Calculated properties

α-quartz silica, pair made of C incorporated on the O sublattice and Ga incorporated on the Si sublattice, charge -1, spin 1, about C1 symmetry, nucleus: O with 2 Si at 1.62 to 1.63 Å, 2.75 Å from the atom with the most spin; r²SCAN on HSE06 geometries; ¹⁷O quadrupole coupling constant: -4.70 MHz; site spin magnetisation (Voronoi-cell integration): 0.026 electrons
(10-10) surface of AlN with one NH<sub>2</sub> group bound to each outermost aluminum atom and one hydrogen atom to each outermost nitrogen atom, N atom (in H4HfN2; bonded to 2 H and Hf; accepting an H bond from N; one of 2 alike) of the adsorbed product of the step N-H* + N-Hf(NH2)3* → (N)2Hf(NH2)2* + NH3 (earlier: HfCl4 binds at N-H and loses Cl as HCl, then NH3 replaces the grafted group's Cl with NH2, releasing HCl (three times)), adsorbate coverage of 1.08 per nm²; r²SCAN ΔSCF on r²SCAN+rVV10 geometries (remark: its lab check passed, but had no case like this; the product may have lower forms); N 1s BE (vs. E<sub>vac</sub> of the adsorbate-free surface, one-point calibration to experiment): 402.22 eV; N 1s CLS relative to the substrate component: 1.35 eV; N 1s core-level shift excluding final-state screening, relative to the same line of the substrate: 0.47 eV; N 1s XPS shift due to final-state effects, measured from the substrate's own peak: 0.88 eV
ZrO<sub>2</sub> (polar orthorhombic, No. 29) doped with La and Nb on 6.25% and 6.25% of the cation sites respectively, zero stress, one Zr<sub>28</sub>La<sub>2</sub>Nb<sub>2</sub>O<sub>64</sub> special quasirandom structure (SQS); HSE06 on r²SCAN+rVV10 geometries (remark: not checked against measurements); calculated E<sub>g</sub> (counting any defect levels): 4.6 eV
silylation channel of the gas-phase TiCl<sub>4</sub> + SiH<sub>4</sub> reaction leading to Ti(SiH<sub>3</sub>)Cl<sub>3</sub> + HCl; transition-state theory with Eckart tunneling on ωB97M-V//ωB97X-D3(BJ) (remark: not checked against measurements); log10 P<sub>rxn</sub> (per collision, T = 100 °C, high-pressure limit): -30.3; log10 P<sub>rxn</sub> (per collision, T = 200 °C, high-pressure limit): -24.5; log10 P<sub>rxn</sub> (per collision, T = 300 °C, high-pressure limit): -20.7; log10 P<sub>rxn</sub> (per collision, T = 400 °C, high-pressure limit): -18.1
gas-phase dissociative ionization e⁻ + ZnMe(NC4H8) → Zn(NC4H8) + CH3⁺ + 2 e⁻, ligand: pyrrolidino; PBE0-D3(BJ)//ωB97X-D3(BJ) (remark: not checked against measurements); 0 K thermochemical threshold energy: 13.11 eV
perovskite SrHfO<sub>3</sub> supercell of 8 formula units with 1 Hf replaced by Sc and another 1 by Nb, lowest arrangement found, stress-free, space group P-1, pseudocubic axes a ≤ b ≤ c, single domain at 0 K and fixed strain; r²SCAN+rVV10 with PBEsol's Born charges and ε∞ (remark: this method missed its lab check); mean static relative permittivity: 32.7; static κ along the a axis: 30.1; static dielectric tensor component ε<sub>bb</sub>: 34.3; static dielectric tensor component ε<sub>cc</sub>: 33.8
CH<sub>3</sub>O* → HCHO* + H* on Cu(111); rev-vdW-DF2 (remark: not checked against measurements); reaction energy at infinite separation of the adsorbed species: 0.94 eV
amorphous HfO2 with 6.7 OH per nm², reaction O-H* + Ru(tmm)(CO)3 → O-Ru(CO)3(tmm·H)* (Ru(tmm)(CO)3 = tricarbonyl(trimethylenemethane)ruthenium) at a full inhibitor layer of acetic acid (bound by AcOH + OH* → C2H3O2* + H2O; 6.7 per nm²), less one molecule per cell,, 1.19 nm² cell, gas at 10 Pa; transition-state theory on r²SCAN+rVV10 (remark: not checked against measurements; a surface atom is drawn up, over an unknown barrier; an unconfirmed saddle; one patch of a glass that a learned potential made; the product can fall back, so it assumes a further step that takes 1 s; with estimated vibrations); log10 of net reaction events per site per second at 150 °C, disregarding competing reactions: -21.5; log10 of net reaction events per site per second at 250 °C, disregarding competing reactions: -20.2; log10 of net reaction events per site per second at 350 °C, disregarding competing reactions: -19.3
melt-quenched amorphous InGaZnO<sub>4</sub> (quench rate 3 K/ps), O atom (bonded to 1 Ga and 2 Zn; 2.45 Å from the defect) at an O vacancy holding one H (charge -1; as H on metal; the missing O was bonded to 1 Ga and 3 Zn; nearest metals Zn at 2.0 Å, Ga at 2.0 Å, In at 2.1 Å, Zn at 2.8 Å and Ga at 2.9 Å); r²SCAN (remark: not checked against measurements; a learned potential made the glass; metals trap two of the electrons, and in HSE06 such forms are almost never as stable as charge +1; without the cell's charged background, about 0.2 eV higher per unit of positive charge; with the core hole its sign may differ); O 1s binding energy shift in the initial-state approximation, relative to the O mean in the pristine film: -0.23 eV; initial-state ΔBE(O 1s) vs. the same atom without the defect: -0.10 eV
EtCOOH adsorbed on Ru(0001), with a full layer of H in fcc hollows, molecular adsorption, coverage 0.99 nm⁻²; r²SCAN+rVV10; E<sub>def</sub>,surf: 0.00 eV; adsorbate distortion energy: 0.00 eV; E<sub>int</sub> between the deformed adsorbate and surface: -0.47 eV; non-local van der Waals contribution to the adsorption energy: -0.33 eV
gas-phase dissociative ionization e⁻ + AcOMe → CH3CO⁺ + OCH3 + 2 e⁻, parent molecule: methyl acetate; B2GP-PLYP-D3(BJ)//ωB97X-D3(BJ) (remark: this method's mean absolute error is over its lab check's limit); 0 K thermochemical threshold energy: 11.11 eV
TiAlN2 (I41/amd), Co on N's site, an ordered alloy; optB86b-vdW on r²SCAN geometries (remark: not checked against measurements); solution energy of Co relative to bulk Co and N<sub>2</sub>: 7.10 eV
an adatom of Se on free-standing monolayer 1T-PtSe2; r²SCAN+rVV10 (remark: depends on the cell's size; such values missed their lab check); charge-state transition level (0/−1) referenced to the VBM: 1.93 eV; charge-state transition level (0/−1) under the CBM: -0.35 eV; Fermi-level position of the 0/-1 charge-state transition, with the vacuum level as zero: -4.02 eV
graphite cut parallel to the (0001) plane, one impact of a neutral 48 eV Ar atom, incident along the normal, aimed at a point 0.1 Å from the middle of the widest gap between the top atoms, on a line that passes 1.32 Å from C at the top and 1.36 Å from C at the top, slab at 0 K, at the moment of the greatest force on the projectile; PBEsol on r²SCAN geometries (remark: not checked against measurements; one trajectory, not a mean); system potential energy measured from that of the unperturbed target and the free projectile: 20.60 eV
amorphous Ta<sub>2</sub>O<sub>5</sub> with 4.7×10¹⁴ OH/cm², reaction Hf(NMe2)4 → HfC8H24N4(H2)* (in which the surface's O-H bond parts, with what it took from the surface in brackets; Hf(NMe2)4 = tetrakis(dimethylamido)hafnium) at a full inhibitor layer of bis(dimethylamino)dimethylsilane (bound by SiMe2(NMe2)2 + H* → SiC4H12N* + C2H7N; 3.1 per nm²), less one molecule per cell,, cell footprint 1.27 nm²; HSE06-D3(BJ)//r²SCAN+rVV10 (remark: not checked against measurements; a lower path may exist; from a constrained structure, not a true saddle; one patch of a glass that a learned potential made; the slab has a lower form); E<sub>TS</sub> relative to the separated reactants: -0.20 eV; surface reaction barrier starting from the adsorbed state: 0.76 eV
organosilicate glass (SiCOH) with CH2 as a quarter of its bridges (modelled as Si32C16O48H32), one CH4 molecule; r²SCAN on r²SCAN+rVV10 geometries (remark: not checked against measurements; the glass is a bond-switching model); insertion energy at the most favorable site (from the gas phase, negative when bound, median across 5 cells): -0.11 eV
aqueous cleavage of the Hf-O bond of Hf(OH)3-OY(OH)2(H2O) (a cluster model of doped or mixed HfO2) by HF, 3 additional explicit H₂O, etchant at 1 mol L⁻¹, path starting with binding of the new group at the metal center; r²SCAN-D4/SMD//B3LYP-D4 (remark: this method missed its lab check; the change with temperature is unreliable; the metal has fewer neighbors than in many solids, so may react far more easily than its film; the metal may hold too few waters; ωB97M-V's barriers on metals are below measured ones; forms with a further bridge, which can be much lower, were left out); log10 of the Eyring rate constant per bond (s⁻¹) at 80 °C and 1 M etchant: 4.4
oxidative attack of peracetic acid on the Si–Ge bond of SiH(GeH<sub>3</sub>)(SiH<sub>3</sub>)–GeH<sub>3</sub> (a cluster mimicking SiGe) in aqueous medium, concerted oxidation with 3 additional explicit waters, etchant concentration 1 mol L⁻¹; LC-ωPBE-D3(BJ)/SMD//B3LYP-D4 (remark: this method missed its lab check; ωB97M-V's barriers for Ge and SiGe are far above those from measured etch rates); largest free energy barrier at 25 °C measured from the reactants or any preceding minimum: 143.9 kJ mol⁻¹; log10 of the Eyring rate constant per bond (s⁻¹) at 25 °C and 1 M etchant: -12.4
Si(111) with one H on each top Si atom, etch step (*Si)2Si(OH)2 + HF(g) → (*Si)SiF(OH)2 + *SiH (HF breaking the Si-Si back bond; once the site has reacted with 1 H2O), simulation cell with a 1.15 nm² cross-section parallel to the surface; r²SCAN+rVV10 (remark: this method missed its lab check on barriers); E(TS) − E(adsorbed state): 1.53 eV; transition state energy with respect to the separated reactants: 1.00 eV; backward reaction barrier: 2.21 eV
gaseous tricarbonyl(2,3-dimethylbutadiene)ruthenium (Ru(dmbd)(CO)3), Ru atom (bonded to 7 C), in the isolated-molecule limit; r²SCAN+rVV10; shortest Ru-C bond distance: 1.91 Å; largest bond length d(Ru–C): 2.21 Å
Mn at the Σ3 (112)[1-10] symmetric tilt grain boundary in bcc Mo, one solute atom per 0.73 nm²; r²SCAN (remark: not checked against measurements); solute segregation energy at the fracture surface, lowest-energy site of both surfaces, relative to a substitutional site in bulk Mo (negative means attraction to the surface): -0.70 eV
glassy Ga<sub>2</sub>O<sub>3</sub>, metal with a share of the trapped electrons at interstitial H (charge -1; with two electrons trapped on metals); HSE06 on r²SCAN geometries (remark: such values missed their lab check; a learned potential made the glass; most sites include a lasting rearrangement of the glass; most sites are probably less stable than at charge +1); mean absolute ⁷¹Ga NQCC (C_Q) across 29 sites where that atom is Ga: 27.5 MHz; minimum absolute ⁷¹Ga quadrupolar coupling constant C_Q among 29 sites where that atom is Ga: 12.8 MHz; ⁷¹Ga nuclear quadrupole coupling constant C_Q (largest absolute value, 29 sites with Ga in that position): 47.7 MHz; 1σ width of the distribution of ⁷¹Ga quadrupolar coupling magnitudes C_Q over 29 sites where that atom is gallium: 7.8 MHz; size of the quadrupole coupling C_Q of ⁷¹Ga (mean over the 20 sites where it's bonded to 3 O): 28.1 MHz; size of the quadrupole coupling C_Q of ⁷¹Ga (mean over the 8 sites where it's bonded to 4 O): 23.4 MHz
layered hexagonal (held flat) AlN with La on 8.33% of the cation sites, clamped to the wurtzite phase's (0001) plane at -1% biaxial strain, one quasi-random Al44La4N48 cell; r²SCAN+rVV10; effective coordination number of aluminum: 3.4; average bond distance of Al to its bonded neighbors: 1.821 Å; effective coordination number of lanthanum: 3.4; average bond distance of La to its bonded neighbors: 2.242 Å; effective coordination number of nitrogen: 3.2; average bond distance of N to its bonded neighbors: 1.820 Å
monolayer h-BN, reaction Hf(NMe2)4 → Hf(NMe2)3* + NMe2* (dissociative adsorption), calculated in a cell of 1.35 square nanometers; RPBE//r²SCAN+rVV10 (remark: not checked against measurements); pre-reaction adsorption energy (negative = energetically favorable): 0.92 eV; reaction energy (from the separated reactants to the product, at the best site found): 3.08 eV